Computed values

When a TiMo3Ga2C2(11-20) slab (P3m1) (4.5 Å thick layer) is calculated with GGA-PBEsol, the density of states within about 0.2 eV of the Fermi level is 0.727 states/eV per atom.

We ran r²SCAN on a Ba4Mg3Ag(1 1 0) slab (P4/mmm) (14.8 Å thick layer) and found that its density of states within about 0.2 eV of the Fermi level is 0.957 states/eV per atom.

When a NiAs-type palladium monotelluride(11-20) slab (12.5 Å thick layer) is calculated with DFT-LDA, the density of states within about 0.2 eV of the Fermi level is 0.483 states/eV per atom.

When W3Cr2 (P4/mmm) is calculated with GGA-PBEsol, the density of states within about 0.2 eV of the Fermi level is 0.603 states/eV per atom.